Simulation summary

hydroxylated α-Al2O3(0001) surface with 15.3 bridging OH groups per nm², Cl atom (in Cl3Hf; bonded to Hf; accepting an H bond from O; Cl-Hf 2.40 Å; one of 2 alike) of the adsorbed product of the step O-H* + HfCl4 → O-HfCl3* + HCl, adsorbed at a surface density of 0.73 × 10¹⁴ per cm²
functional: HSE06 ΔSCF on r2SCAN+rVV10 geometries
remark: its lab check passed, but had no case like this; the product may have lower forms
core-level Cl 2p3/2 binding energy (from the vacuum level of the adsorbate-free surface, calibrated to one measured line): 202.86 eV

amorphous SiO2 with a surface OH density of 4.1 nm⁻², Cl atom (in C2H6ClSi; bonded to Si; accepting an H bond from O) of the adsorbed product of the step O-H* + SiMe3Cl → O-SiMe2Cl* + CH4, adsorbed at a surface density of 0.69 × 10¹⁴ per cm²
functional: r2SCAN ΔSCF on r2SCAN+rVV10 geometries
remark: its lab check passed, but had no case like this; one small patch, and a learned potential made the glass; the surface is metastable, as it has a lower form; the product may have lower forms
core-level Cl 2p3/2 binding energy (from the vacuum level of the adsorbate-free surface, calibrated to one measured line): 205.66 eV

Ru(0001) fully covered with fcc-site H, Cl atom (bonded to 3 Ru of the surface) of adsorbed atomic Cl, adsorbed at a surface density of 0.99 × 10¹⁴ per cm²
functional: PBEsol ΔSCF on r2SCAN+rVV10 geometries
core-level Cl 2p3/2 binding energy (from the Fermi level, calibrated to one measured line): 198.55 eV

AlN(0001) with 0.75 ML NH2 and 0.25 ML NH3 together capping every top Al atom, Cl atom (bonded to Al of the surface; accepting 4 H bonds from N) of reacted SiCl4 (split into Cl3H2NSi (with NH2 from the slab, with no bond to the surface) and Cl (on Al)), adsorbed at a surface density of 1.00 × 10¹⁴ per cm²
functional: HSE06 ΔSCF on r2SCAN+rVV10 geometries
remark: its lab check passed, but had no case like this; the slab has an unscreened polarization field; the slab's own field lowers the top's lines by roughly 0.55 eV against the substrate's; other products may be lower
core-level Cl 2p3/2 binding energy (from the vacuum level of the adsorbate-free surface, calibrated to one measured line): 202.91 eV

bixbyite (Ia-3) In2O3 with a hydroxylated (111) face carrying bridging OH at an areal density of 3.4 nm⁻², Cl atom (in ClMoO2; bonded to Mo) of the adsorbed product of the step O-H* + MoO2Cl2 → O-MoO2Cl* + HCl, adsorbed at a surface density of 0.56 × 10¹⁴ per cm²
functional: PBEsol ΔSCF on r2SCAN+rVV10 geometries
remark: its lab check passed, but had no case like this; the product may have lower forms
core-level Cl 2p3/2 binding energy (from the vacuum level of the adsorbate-free surface, calibrated to one measured line): 204.62 eV

Cl-terminated Si(100)-(2×1) (one Cl per dimer atom), surface Cl atom (bonded to Si; level with the adsorbate-free surface's top heavy atom; one of 2 alike) beside reacted GaEt3 (split into C4H10ClGa (with Cl from the slab, with no bond to the surface) and C2H5 (on Si)), adsorbed at a surface density of 0.85 × 10¹⁴ per cm²
functional: HSE06 ΔSCF on r2SCAN+rVV10 geometries
remark: its lab check passed, but had no case like this; other products may be lower
core-level Cl 2p3/2 binding energy (from the vacuum level of the adsorbate-free surface, calibrated to one measured line): 204.55 eV

clean Rh(111) surface, Cl atom (in CH3AlCl; bonded to Al, and to Rh of the surface) of reacted AlMe2Cl (split into CH3AlCl (on Rh) and CH3 (on Rh)), adsorbed at a surface density of 1.01 × 10¹⁴ per cm²
functional: r2SCAN ΔSCF on r2SCAN+rVV10 geometries
remark: its lab check passed, but had no case like this; other products may be lower
core-level Cl 2p3/2 binding energy (from the Fermi level, calibrated to one measured line): 198.52 eV

bare RuAl(110), Cl atom (in Cl3OW; bonded to W, and to Al and 2 Ru of the surface) of reacted WOCl4 (split into Cl3OW (on Al and Ru) and Cl (on Al and Ru)), coverage 1.00 per nm²
functional: RPBE ΔSCF on r2SCAN+rVV10 geometries
remark: its lab check passed, but had no case like this; other products may be lower
core-level Cl 2p3/2 binding energy (from the Fermi level, calibrated to one measured line): 198.98 eV

pristine am-InGaZnO4 surface, Cl atom (bonded to Si; Cl-Si 2.12 Å; one of 3 alike) of intact adsorbed Si2Cl6, adsorbed at a surface density of 0.86 × 10¹⁴ per cm²
functional: r2SCAN ΔSCF on r2SCAN+rVV10 geometries
remark: its lab check passed, but had no case like this; one small patch, and a learned potential made the glass; at best metastable, as a reacted form is lower
core-level Cl 2p3/2 binding energy (from the vacuum level of the adsorbate-free surface, calibrated to one measured line): 204.98 eV

bare NiSi (010) substrate (Pnma axes, b < a, c), Cl atom (in Cl2Ge; bonded to Ge) of reacted GeCl4 (split into Cl3Ge (on Ni and Si) and Cl (on Si)), adsorbed at a surface density of 0.89 × 10¹⁴ per cm²
functional: r2SCAN ΔSCF on r2SCAN+rVV10 geometries
remark: its lab check passed, but had no case like this; the thin slab distorts; the surface is metastable, as it has a lower form; other products may be lower; a charge-transfer final state, so the main line may lie higher
core-level Cl 2p3/2 binding energy (from the Fermi level, calibrated to one measured line): 198.77 eV

clean Co(0001) surface, Cl atom (bonded to 3 Co of the surface) of reacted MoO2Cl2 (split into ClMoO2 (on Co) and Cl (on Co)), adsorbed at a surface density of 1.19 × 10¹⁴ per cm²
functional: r2SCAN ΔSCF on r2SCAN+rVV10 geometries
remark: its lab check passed, but had no case like this; other products may be lower
core-level Cl 2p3/2 binding energy (from the Fermi level, calibrated to one measured line): 198.57 eV

bare Ir(111), Cl atom (bonded to B) of intact adsorbed BCl3, coverage 0.98 per nm²
functional: r2SCAN ΔSCF on r2SCAN+rVV10 geometries
remark: its lab check passed, but had no case like this; at best metastable, as a reacted form is lower
core-level Cl 2p3/2 binding energy (from the Fermi level, calibrated to one measured line): 198.47 eV

gaseous hexachlorodisilane (Si2Cl6), Cl atom (bonded to Si; one of 6 alike), isolated gas-phase molecule
functional: RPBE ΔSCF on r2SCAN+rVV10 geometries
core-level Cl 2p3/2 binding energy (from the vacuum level, calibrated to one measured line): 206.33 eV
core-level Cl 2p3/2 binding-energy shift (relative to Cl bonded to H in gaseous HCl): -1.06 eV

clean Mo(110) surface, Cl atom (bonded to Si) of intact adsorbed SiH2Cl2, adsorbed at a surface density of 0.89 × 10¹⁴ per cm²
functional: r2SCAN ΔSCF on r2SCAN+rVV10 geometries
remark: its lab check passed, but had no case like this; at best metastable, as a reacted form is lower
core-level Cl 2p3/2 binding energy (from the Fermi level, calibrated to one measured line): 199.13 eV

clean Cu(100) surface, Cl atom (in ClMoO2; bonded to Mo) of reacted MoO2Cl2 (split into ClMoO2 (on Cu) and Cl (on Cu)), adsorbed at a surface density of 0.99 × 10¹⁴ per cm²
functional: r2SCAN ΔSCF on r2SCAN+rVV10 geometries
remark: its lab check passed, but had no case like this; other products may be lower
core-level Cl 2p3/2 binding energy (from the Fermi level, calibrated to one measured line): 198.59 eV

amorphous Si3N4 with NH2 and NH surface densities of 4.3 and 4.3 nm⁻², respectively, Cl atom (bonded to Hf; one of 4 alike) of intact adsorbed HfCl4, adsorbed at a surface density of 0.86 × 10¹⁴ per cm²
functional: HSE06 ΔSCF on r2SCAN+rVV10 geometries
remark: its lab check passed, but had no case like this; one small patch, and a learned potential made the glass; the surface is metastable, as it has a lower form
core-level Cl 2p3/2 binding energy (from the vacuum level of the adsorbate-free surface, calibrated to one measured line): 202.37 eV